V3MoNi8 (C2/m) was studied in MACE-MPA-0 (machine-learned potential), where its shear modulus (Hill average) equals 92.18 GPa and its Young's modulus (Hill average) equals 243.0 GPa.
Within DFT (PBE), Ti3W4 (Fmmm, orthorhombic) (uniaxially strained by +0.8% along [001]) is found to have a density of states within about 0.2 eV of the Fermi level of 1.216 states/eV per atom, an energy relative to the unstrained cell of 0.540 meV/atom and a uniaxial stress, positive in tension of 1.496 GPa.
Within DFT (r2SCAN), Na2TaNbO6 (R3) (+3% biaxial strain in the (0001) plane, other dimensions held) is found to have an energy relative to the unstrained cell of 19.45 meV/atom and a mean in-plane stress, positive in tension of 7.811 GPa.
Within DFT (PBE), YNi12B6 (R-3m, rhombohedral) is found to have a formation energy of -0.39 eV per atom.
RuSi2 (Fm-3m, cubic) (in the CoSi2 lattice) was studied in PET-OMat-S (machine-learned potential), where its bulk modulus equals 359 GPa.
Within optB88-vdW, WMo (Ama2) is found to have a density of states within about 0.2 eV of the Fermi level of 0.432 states/eV per atom.
yttrium sesquichloride (Y2Cl3) (C2/m, monoclinic) (+3.6% (001) biaxial strain, out-of-plane dimension fixed) was studied in DFT (PBE), where its electron effective mass equals 2.37 electron masses.
Within HSE06@PBE, C3Si3N8 (Pm) is found to have a calculated band gap of 3.84 eV.
SiO2 (Fddd) (+1.2% uniaxial strain along [001]) was studied in DFT (PBEsol), where its electron effective mass equals 0.52 electron masses. Measurements on SiO2 (amorphous) find an electron mass of 0.5 m_e (film, tunnelling effective mass, thermally grown thin oxide, Fowler-Nordheim tunnelling).
TiTa2Nb2N5 (I4/mmm, tetragonal) was studied in DFT (PBE) (remark: doubtful), where its density of states within about 0.2 eV of the Fermi level equals 0.467 states/eV per atom.
MnFe5Co (Cm, monoclinic) was studied in DFT (PBE), where its density of states within about 0.2 eV of the Fermi level equals 0.948 states/eV per atom, its spin polarisation near the Fermi level equals 40.89 % and its largest spin moment on one atom equals 2.438 μB.
A 2D form of palladium disulfide (PdS2) was studied in HSE06@PBE, where its calculated band gap equals 2.06 eV.
HfVO4 (P21, monoclinic) ((010) in-plane biaxial strain of +2%) was studied in DFT (PBE), where its lattice constant a equals 5.708 Å, its lattice constant b equals 4.653 Å, its lattice constant c equals 5.746 Å, its density equals 6.971 g/cm³, its mean distance to the nearest neighbour equals 1.912 Å and its shortest distance from V to its first shell of neighbours equals 1.797 Å.
Ca3MgNi14 (R3m, rhombohedral) was studied in DFT (PBE), where its lattice constant a equals 4.916 Å and its lattice constant c equals 35.68 Å.
Within DFT (r2SCAN), TaSi3C4 (P3m1, trigonal) is found to have a volume of 11.3 Å³ per atom.
PbMgSSe (P4/mmm, tetragonal) was studied in DFT (PBEsol), where its density equals 6.039 g/cm³, its mean distance to the nearest neighbour equals 2.847 Å, its lattice constant a equals 4.026 Å, its lattice constant c equals 5.810 Å and its mean distance from the Mg site to its 6 nearest neighbours equals 2.866 Å.
PdNi (P-6m2, hexagonal) was studied in DFT (PBE), where its density of states within about 0.2 eV of the Fermi level equals 2.016 states/eV per atom, its mean Fermi velocity equals 1.926 10⁵ m/s, its spin polarisation near the Fermi level equals -84.33 % and its largest spin moment on one atom equals 0.839 μB.
Within DFT (r2SCAN), HfTiVN3 (P3m1, trigonal) ((10-10) in-plane biaxial strain of -1.6%) is found to have a density of states within about 0.2 eV of the Fermi level of 0.476 states/eV per atom and a mean in-plane stress, positive in tension of -9.314 GPa.
Within rev-vdW-DF2, PdMg4 (Ccce, orthorhombic) is found to have a volume of 22.1 Å³ per atom.
Within DFT (PBEsol), ZrSi4C3Ge2 (R3m, rhombohedral) (under an applied pressure of 9 GPa) (remark: doubtful: the cells may differ in a second way, such as a distortion that only some of them made, so their differences needn't come from the stated change) is found to have a lattice constant a of 3.037 Å, a lattice constant c of 49.31 Å, a density of 4.866 g/cm³, a mean distance to the nearest neighbour of 2.039 Å, a shortest distance from C to its first shell of neighbours of 1.838 Å and a longest distance from C to its first shell of neighbours of 1.909 Å.
Within rigid-ion Morse (force field), CaMnSnO4 (Imma, orthorhombic) (uniaxially strained by +2% along [100]) is found to have a volume of 14.0 Å³ per atom.
Within PBE+D3(BJ), Mg3Ga2O5Cl2 (I4/mmm, tetragonal) is found to have a density of 3.764 g/cm³, a mean distance to the nearest neighbour of 2.140 Å, a lattice constant a of 3.719 Å, a lattice constant c of 23.17 Å and a mean distance from the Mg site to its first shell of neighbours of 2.555 Å.
ScGe2SbTe5 (P3m1, trigonal) (uniaxial [1-100] strain of +1.6%, laterally clamped) was studied in rev-vdW-DF2, where its energy relative to the unstrained cell equals 1.711 meV/atom and its uniaxial stress, positive in tension equals 1.224 GPa.
Within DFT (r2SCAN), SiSn (I-4m2, tetragonal) (under an applied pressure of 3 GPa) is found to have a volume of 20.7 Å³ per atom.
Within DFT (PBEsol), Ni3Pt (Pm-3m, cubic) (in the Ni3Fe lattice) (remark: doubtful) is found to have a magnetic moment of 0.49 μB per atom. Experiment gives unstrained Ni3Pt (Cu3Au type (L1_2), ordered, Pm-3m) a saturation moment per atom of 0.38 μB (annealed, ordered; extrapolated to 0 K).
SnSiO4 (P63mc, hexagonal) was studied in DFT (PBEsol), where its electron effective mass equals 0.48 electron masses.
cubic SrF2 (Fm-3m) (-2% biaxial strain in the (110) plane) was studied in PBE+D3(BJ)+SOC (remark: without LO-TO splitting), where its highest zone-center phonon equals 311 cm⁻¹. In the lab, unstrained SrF2 (fluorite, Fm-3m) shows a highest zone-centre phonon of 383 cm⁻¹ (300 K).
LuYAl2O6 (R32, rhombohedral) was studied in DFT (r2SCAN) (remark: doubtful: it includes the strain energy of another functional's geometry), where its formation energy equals -3.68 eV per atom.
Within PET-MAD-S 1.6 (machine-learned potential), Pb2SSe (R-3m) is found to have a volume of 28.1 Å³ per atom.
Within MACE-MPA-0 (machine-learned potential), GaAl2As3 (P3m1, trigonal) is found to have a volume of 23.5 Å³ per atom.
Within DFT (PBEsol), a sheet of MgGeI4 is found to have a mean distance to the nearest neighbour of 2.925 Å, a height between the outermost atoms of 3.418 Å, a lattice constant a of 4.164 Å, a lattice constant b of 7.241 Å and a mean distance from the Mg site to its 6 nearest neighbours of 2.916 Å.
GaAlP2 (P3m1, trigonal) ((11-20) in-plane biaxial strain of -2.4%) was studied in DFT (PBE), where its volume equals 20.2 Å³ per atom.